{"compound": "B2 NiMn", "space_group": "Pm-3m, no. 221", "system": "(110) slab, t_film = 6.1 Å", "method": "PBE", "net magnetic moment μ [μ_B/atom]": 2.14}
{"compound": "quaternary Heusler VFeCoSi", "system": "(110) slab, t_film = 4.0 Å", "method": "PBE", "net magnetic moment μ [μ_B/atom]": 0.05}
{"compound": "trigonal nickel gallium sulfide", "space_group": "P-3m1, no. 164", "system": "atomically thin sheet, 2-layer-thick film", "method": "PBE+D2", "remark": "not the ground state", "net magnetic moment μ [μ_B/atom]": 0.05}
{"compound": "L10 NiFe", "space_group": "P4/mmm, no. 123", "system": "(101) slab, t_film = 12.3 Å", "method": "PBE", "net magnetic moment μ [μ_B/atom]": 1.67}
{"compound": "D03 Fe3Ga", "space_group": "Fm-3m", "system": "(110) surface, 4.0 Å film", "method": "r²SCAN", "net magnetic moment μ [μ_B/atom]": 2.06}
{"compound": "orthorhombic LaMnSi₂", "space_group": "Cmcm, no. 63", "system": "(001) slab, t_film = 6.0 Å", "method": "PBE", "net magnetic moment μ [μ_B/atom]": 0.64}
{"compound": "α-bismuth ferrite", "method": "PBE", "remark": "not the ground state", "net magnetic moment μ [μ_B/atom]": 0.75, "experimental value": "BiFeO3 (perovskite): saturation moment per atom = 0.01 μB (in a saturating field, 5 K, weak ferromagnetism of canted antiferromagnet, epitaxial film, SQUID magnetometry)"}
{"compound": "PtNi₃", "system": "(111)-cut slab, approximately 8 Å thick", "method": "PBEsol", "net magnetic moment μ [μ_B/atom]": 0.64}
{"compound": "VC", "space_group": "P-6m2", "method": "PBEsol", "net magnetic moment μ [μ_B/atom]": 0.27}
{"compound": "L21 FeCo₂Si", "system": "(110) slab, t_film = 3.9 Å", "method": "PBEsol", "net magnetic moment μ [μ_B/atom]": 1.24}
{"compound": "W2FeB2", "space_group": "Immm", "system": "(100) surface, 9.5 Å film", "method": "PBE", "remark": "doubtful", "net magnetic moment μ [μ_B/atom]": 0.17}
{"compound": "cubic NbFeCoSi", "space_group": "F-43m, no. 216", "system": "(110) slab, t_film = 6.2 Å", "method": "PBEsol", "net magnetic moment μ [μ_B/atom]": 0.04}
{"compound": "PtNi2", "space_group": "P-3m1", "method": "PBEsol", "net magnetic moment μ [μ_B/atom]": 0.56}
{"compound": "orthorhombic NbV₂SnO₈", "space_group": "Immm, no. 71", "method": "HSE06", "net magnetic moment μ [μ_B/atom]": 0.25}
{"compound": "bcc iron", "system": "(111) slab, t_film = 6.5 Å", "method": "LDA", "net magnetic moment μ [μ_B/atom]": 2.54}
{"compound": "orthorhombic MnNiP", "space_group": "Pnma, no. 62", "system": "(010) slab, t_film = 3.4 Å", "method": "PBE", "net magnetic moment μ [μ_B/atom]": 1.16}